With r2SCAN meta-GGA, we obtain for Pt₃MgCa₂ (space group R3̄m) a ΔEf of -0.98 eV per atom.
Calculations on ScAgP₂Se₆ (space group P3̄1c) with HSE06 hybrid DFT yield a calculated band gap of 2.43 eV.
Calculations on NbNpO₄ (space group C2/c) with r2SCAN meta-GGA yield an elongation of the Wulff shape of 1.07, a Wulff shape flatness of 1.27, a Wulff area fraction of the main facet family of 25 %, an average surface energy γ_avg of the Wulff particle of 0.966 J/m^2, an E_form (5 nm NP) of -3.171 eV per atom and an equilibrium crystal shape (ECS) sphericity Ψ of 0.93.
Calculations on K2ZrTe3 (space group P21/c) with r2SCAN meta-GGA yield a V/N of 37.1 Å3/atom.
Calculations on ZrSc₃N₄ (space group Cmmm) with r2SCAN meta-GGA yield a magnetization M of 0.00 μB/atom.
With HSE06 hybrid DFT, we obtain for MgK₂SiO₄ (space group Pca2₁) a calculated Eg^dir of 5.81 eV, a density of 2.75 g/cm3 and an energy relative to competing phases of -22 meV/atom.
With HSE06 hybrid DFT, we obtain for chalcopyrite BeSiAs2 (space group I-42d) a calculated band gap of 1.66 eV.
Calculations on Ni₇Fe(100) surface (space group Fm3̄m) with r2SCAN meta-GGA yield a surface energy σ of 2.57 J/m^2.
Calculations on InCd₂AgSe₄ (space group I4̄2m) with r²SCAN+rVV10 yield a calculated band gap of 0.64 eV.
With r2SCAN meta-GGA, we obtain for Cu₃GeS₄ (space group Pmn2₁) a ΔEf of -0.43 eV per atom.
Calculations on Fe7Ni3 (space group P4/mmm) with r2SCAN meta-GGA yield an average surface energy γ_avg of the Wulff particle of 2.48 J/m^2, a Wulff area fraction of the main facet family of 38.4 %, a Wulff shape flatness of 1, an elongation of the Wulff shape of 1.03, an equilibrium crystal shape (ECS) sphericity Ψ of 0.95 and an E_form (5 nm NP) of 0.183 eV per atom.
With r2SCAN meta-GGA, we obtain for Sn₃Au₂Ca (space group C2/m) a V/N of 24.4 Å3/atom.